According to SevenNet-0 (machine-learned potential), MoCaB4 (space group P6/mmm) has a formation energy from the elements of -0.4 eV per atom. At the optB86b-vdW level, Cd2Ru (space group I4/mcm) shows a formation energy from the elements of 0.3 eV per atom. At the AM05 level, BaNi3Zn2 (space group P6/mmm) shows a formation energy from the elements of -0.1 eV per atom. At the SCAN+rVV10 level, WNbS3Se (space group P3m1) shows a formation energy from the elements of -1.0 eV per atom. At the r²SCAN level, A15 Zr3Au (space group Pm-3n) shows a formation energy from the elements of -0.4 eV per atom. According to HSE06, In2S2Te (space group I4_1md) has a formation energy from the elements of -0.6 eV per atom. According to r²SCAN, Pt2W (space group I4/mmm) has a formation energy from the elements of -0.2 eV per atom. According to PBEsol+D3, CuCaP (space group P6_3/mmc) has a formation energy from the elements of -0.9 eV per atom. According to r²SCAN, AlInCuLiTe2S2 (space group P1) has a formation energy from the elements of -0.8 eV per atom. According to LDA, Zn3Hg2S3Te2 (space group R3m) (remark: doubtful: it includes the strain energy of another functional's geometry) has a formation energy from the elements of -0.4 eV per atom. According to r²SCAN, NiLi2O2 (space group R-3m) has a formation energy from the elements of -1.6 eV per atom. According to r2SCAN+rVV10, AlMoV4 (space group P4/mmm) has a formation energy from the elements of -0.1 eV per atom. At the r²SCAN level, TiCsFrCl6 (space group F-43m) shows a formation energy from the elements of -2.1 eV per atom. At the LDA level, CaInGe (space group P63/mmc) shows a formation energy from the elements of -0.4 eV per atom. At the r2SCAN+SOC level, Ti4C3 (space group Cmmm) shows a formation energy from the elements of -1.0 eV per atom. At the HSE06 level, Mo3STe5 (space group P3m1) (remark: doubtful: it includes the strain energy of another functional's geometry) shows a formation energy from the elements of -0.2 eV per atom.